unsupported 2-cation-layer (111) slab cleaved from ferroelectric o-ZrO2 (Pca21), polar axis: c, adsorbed H2O: 4 per face, cell area: 46 Å² by HSE06 on r2SCAN+rVV10 geometries (remark: not checked against measurements; some molecules are loosely bound and turn easily; sensitive to the arrangement of H; the k-mesh can miss a band edge) -> bulk-based EA of the positively polarized surface 0.99 eV, electron affinity from the bulk CBM at the negative polar surface 1.37 eV